{"formula": "Hf0.5Zr0.5O2 (Pbcn, SG 60) with tin at 12.5% of cation sites", "case": "zero external stress, random alloy modelled by one Hf14Zr14Sn4O64 SQS", "xc": "r2SCAN+rVV10", "remark": "not checked against measurements", "E − E_Pca2_1 [meV per formula unit]": 38.9}
{"formula": "Ba-doped monoclinic HfO2 (P21/c) with Ba on 9.38% of cation sites and charge-compensating vacancies on 4.69% of O sites", "case": "zero external stress, random alloy modelled by one Hf29Ba3O61 SQS", "xc": "HSE06 on r2SCAN+rVV10 geometries", "remark": "not checked against measurements; a more distorted form of the stress-free polar phase is lower", "E − E_Pca2_1 [meV per formula unit]": -68.2}
{"formula": "(La, Nb)-codoped t-ZrO2 (P42/nmc) with dopants on 3.12% and 3.12% of cation sites, respectively", "case": "zero external stress, random alloy modelled by one Zr30LaNbO64 SQS", "xc": "r2SCAN+rVV10", "remark": "this method missed its lab check", "E − E_Pca2_1 [meV per formula unit]": 19.0}
{"formula": "antipolar orthorhombic (Pbca) HfO2 with In on 6.25% of the cation sites and compensating vacancies on 1.56% of the O sites", "case": "stress-free, one quasi-random Hf30In2O63 cell", "xc": "HSE06 on r2SCAN+rVV10 geometries", "remark": "not checked against measurements", "E − E_Pca2_1 [meV per formula unit]": -7.4}
{"formula": "tetragonal P42/nmc phase of ZrO2 with Si on 6.25% of the cation sublattice and charge-uncompensated vacancies on 1.56% of the O sublattice", "case": "zero external stress, random alloy modelled by one Zr30Si2O63 SQS", "xc": "PBEsol", "remark": "the same calculation in r2SCAN+rVV10 missed its lab check", "E − E_Pca2_1 [meV per formula unit]": -29.5}
{"formula": "P42/nmc-phase HfO2 with 12.5% La and 6.25% Ti cation substitution, compensated by vacancies on 3.12% of the O sites", "case": "zero external stress, random alloy modelled by one Hf26La4Ti2O62 SQS", "xc": "r2SCAN+rVV10", "remark": "this method missed its lab check; the polar phase is strongly distorted; the tetragonal cell is distorted, and is tetragonal only on average", "E − E_Pca2_1 [meV per formula unit]": -21.3}
{"formula": "scandium-doped tetragonal ZrO2 (space group P42/nmc) with Sc on 6.25% of its cation sites and compensating vacancies on 1.56% of its O sites", "case": "zero external stress, random alloy modelled by one Zr30Sc2O63 SQS", "xc": "LDA", "remark": "the same calculation in r2SCAN+rVV10 missed its lab check", "E − E_Pca2_1 [meV per formula unit]": -8.9}
{"formula": "tetragonal (P42/nmc) Hf0.5Zr0.5O2 with Gd on 6.25% of the cation sites and compensating vacancies on 1.56% of the O sites", "case": "stress-free, one quasi-random Hf15Zr15Gd2O63 cell", "xc": "LDA", "remark": "the same calculation in r2SCAN+rVV10 missed its lab check", "E − E_Pca2_1 [meV per formula unit]": -0.8}
{"formula": "antipolar Pbca-ZrO2 with 6.25% of the host cations replaced by tin", "case": "zero external stress, random alloy modelled by one Zr30Sn2O64 SQS", "xc": "LDA", "remark": "not checked against measurements", "E − E_Pca2_1 [meV per formula unit]": -12.6}
{"formula": "monoclinic (P21/c) ZrO2 with Y on 6.25% of the cation sites and compensating vacancies on 1.56% of the O sites", "case": "stress-free, one quasi-random Zr30Y2O63 cell", "xc": "HSE06 on r2SCAN+rVV10 geometries", "remark": "not checked against measurements", "E − E_Pca2_1 [meV per formula unit]": -56.9}
{"formula": "tetragonal (P42/nmc) phase of Hf0.5Zr0.5O2 with cation-site Ta on 6.25% of cation sites and anion-site N on 3.12% of anion sites", "case": "zero external stress, random alloy modelled by one Hf15Zr15Ta2O62N2 SQS", "xc": "LDA", "remark": "the same calculation in r2SCAN+rVV10 missed its lab check", "E − E_Pca2_1 [meV per formula unit]": 44.3}
{"formula": "W-substituted HfO2 in the antipolar orthorhombic Pbca structure with 6.25% dopant and 3.12% compensating vacancies, both on the cation sublattice", "case": "zero external stress, random alloy modelled by one Hf29W2O64 SQS", "xc": "PBEsol", "remark": "not checked against measurements", "E − E_Pca2_1 [meV per formula unit]": -10.4}
{"formula": "lead-doped tetragonal ZrO2 (space group P42/nmc) with Pb on 9.38% of its cation sites and compensating vacancies on 4.69% of its O sites", "case": "zero external stress, random alloy modelled by one Zr29Pb3O61 SQS", "xc": "LDA", "remark": "the same calculation in r2SCAN+rVV10 missed its lab check; the tetragonal cell is distorted, and is tetragonal only on average", "E − E_Pca2_1 [meV per formula unit]": -42.8}
{"formula": "Cd-doped monoclinic ZrO2 (P21/c) with Cd on 6.25% of cation sites and charge-compensating vacancies on 3.12% of O sites", "case": "zero external stress, random alloy modelled by one Zr30Cd2O62 SQS", "xc": "PBEsol", "remark": "not checked against measurements", "E − E_Pca2_1 [meV per formula unit]": -42.7}
{"formula": "HfO2 in the centrosymmetric orthorhombic Pbcn structure with scandium substituting for 6.25% of the cations and fluorine for 3.12% of the anions", "case": "zero external stress, random alloy modelled by one Hf30Sc2O62F2 SQS", "xc": "HSE06 on r2SCAN+rVV10 geometries", "remark": "not checked against measurements", "E − E_Pca2_1 [meV per formula unit]": 3.6}
{"formula": "antipolar orthorhombic (Pbca) ZrO2 with Sb on 12.5% of the cation sites and compensating vacancies on 3.12% of the O sites", "case": "stress-free, one quasi-random Zr28Sb4O62 cell", "xc": "r²SCAN", "remark": "not checked against measurements", "E − E_Pca2_1 [meV per formula unit]": 23.4}
{"formula": "P42/nmc-phase ZrO2 with 6.25% Y and 6.25% Gd cation substitution, compensated by vacancies on 3.12% of the O sites", "case": "zero external stress, random alloy modelled by one Zr28Y2Gd2O62 SQS", "xc": "LDA", "remark": "the same calculation in r2SCAN+rVV10 missed its lab check; a more distorted form of the stress-free polar phase is lower", "E − E_Pca2_1 [meV per formula unit]": -74.3}
{"formula": "zinc-doped tetragonal Hf0.5Zr0.5O2 (space group P42/nmc) with Zn on 3.12% of its cation sites and compensating vacancies on 1.56% of its O sites", "case": "zero external stress, random alloy modelled by one Zr16Hf15ZnO63 SQS", "xc": "r²SCAN", "remark": "the same calculation in r2SCAN+rVV10 missed its lab check", "E − E_Pca2_1 [meV per formula unit]": 36.3}
{"formula": "tetragonal P42/nmc phase of Hf0.5Zr0.5O2 with Ge on 6.25% of the cation sublattice and charge-uncompensated vacancies on 1.56% of the O sublattice", "case": "zero external stress, random alloy modelled by one Hf15Zr15Ge2O63 SQS", "xc": "PBEsol", "remark": "the same calculation in r2SCAN+rVV10 missed its lab check; the tetragonal cell is distorted, and is tetragonal only on average", "E − E_Pca2_1 [meV per formula unit]": 5.4}
{"formula": "(Al, Ta) co-doped monoclinic Hf0.5Zr0.5O2 (P21/c) with 12.5% Al and 12.5% Ta on the cation sites", "case": "zero external stress, random alloy modelled by one Hf12Zr12Al4Ta4O64 SQS", "xc": "HSE06 on r2SCAN+rVV10 geometries", "remark": "not checked against measurements", "E − E_Pca2_1 [meV per formula unit]": -66.8}
{"formula": "antipolar Pbca-ZrO2 with 3.12% of the host cations replaced by strontium and 1.56% of the oxygen sites left vacant to compensate", "case": "zero external stress, random alloy modelled by one Zr31SrO63 SQS", "xc": "HSE06 on r2SCAN+rVV10 geometries", "remark": "not checked against measurements", "E − E_Pca2_1 [meV per formula unit]": -7.8}
{"formula": "antipolar orthorhombic Pbca ZrO2 with cation fractions of 6.25% lutetium and 6.25% niobium", "case": "zero external stress, random alloy modelled by one Zr28Lu2Nb2O64 SQS", "xc": "PBEsol", "remark": "not checked against measurements", "E − E_Pca2_1 [meV per formula unit]": -10.5}
{"formula": "monoclinic (P21/c) ZrO2 with Y on 6.25% of the cation sites, Ge on 3.12% of the cation sites and compensating vacancies on 1.56% of the O sites", "case": "stress-free, one quasi-random Zr29Y2GeO63 cell", "xc": "PBEsol", "remark": "not checked against measurements", "E − E_Pca2_1 [meV per formula unit]": -38.8}
{"formula": "antipolar orthorhombic (Pbca) HfO2 with Zr on 25% of the cation sites, with the dopants filling adjacent cation planes in turn, normal to the polar phase's c axis", "case": "stress-free, Hf24Zr8O64 cell", "xc": "LDA", "remark": "not checked against measurements", "E − E_Pca2_1 [meV per formula unit]": -17.2}
{"formula": "tetragonal (P42/nmc) HfO2 with Y on 3.12% of the cation sites and Ta on 3.12% of the cation sites", "case": "stress-free, one quasi-random Hf30YTaO64 cell", "xc": "PBEsol", "remark": "the same calculation in r2SCAN+rVV10 missed its lab check", "E − E_Pca2_1 [meV per formula unit]": 67.3}
{"formula": "Pbcn HfO2 doped with Mo on 6.25% of cation sites, charge-compensated by vacancies on 3.12% of cation sites", "case": "zero external stress, random alloy modelled by one Hf29Mo2O64 SQS", "xc": "HSE06 on r2SCAN+rVV10 geometries", "remark": "not checked against measurements", "E − E_Pca2_1 [meV per formula unit]": -10.7}
{"formula": "P42/nmc-phase Hf0.5Zr0.5O2 with 12.5% Y and 6.25% Ce cation substitution, compensated by vacancies on 3.12% of the O sites", "case": "zero external stress, random alloy modelled by one Hf13Zr13Y4Ce2O62 SQS", "xc": "r²SCAN", "remark": "the same calculation in r2SCAN+rVV10 missed its lab check; the polar phase is strongly distorted; a more distorted form of the stress-free polar phase is lower; the tetragonal cell is distorted, and is tetragonal only on average; nearer to cubic than to tetragonal", "E − E_Pca2_1 [meV per formula unit]": -35.7}
{"formula": "antipolar Pbca-Hf0.5Zr0.5O2 with 12.5% of the host cations replaced by cerium", "case": "zero external stress, random alloy modelled by one Hf14Zr14Ce4O64 SQS", "xc": "LDA", "remark": "not checked against measurements", "E − E_Pca2_1 [meV per formula unit]": -5.8}
{"formula": "antipolar orthorhombic Pbca HfO2 with cation fractions of 6.25% aluminum and 6.25% tantalum", "case": "zero external stress, random alloy modelled by one Hf28Al2Ta2O64 SQS", "xc": "PBEsol", "remark": "not checked against measurements", "E − E_Pca2_1 [meV per formula unit]": 0.5}
{"formula": "antipolar Pbca-HfO2 with 6.25% of the host cations replaced by cadmium and 3.12% of the oxygen sites left vacant to compensate", "case": "zero external stress, random alloy modelled by one Hf30Cd2O62 SQS", "xc": "r²SCAN", "remark": "not checked against measurements", "E − E_Pca2_1 [meV per formula unit]": -19.1}
{"formula": "tetragonal (P42/nmc) Hf0.5Zr0.5O2 with Co on 3.12% of the cation sites and compensating vacancies on 1.56% of the O sites", "case": "stress-free, one quasi-random Zr16Hf15CoO63 cell", "xc": "r2SCAN+rVV10", "remark": "this method missed its lab check", "E − E_Pca2_1 [meV per formula unit]": 37.2}
{"formula": "monoclinic P21/c HfO2 with 6.25% Al substitution on the cation sublattice and, on the O sublattice, 1.56% charge-compensating plus 1.56% uncompensated vacancies", "case": "zero external stress, random alloy modelled by one Hf30Al2O62 SQS", "xc": "LDA", "remark": "not checked against measurements", "E − E_Pca2_1 [meV per formula unit]": -25.5}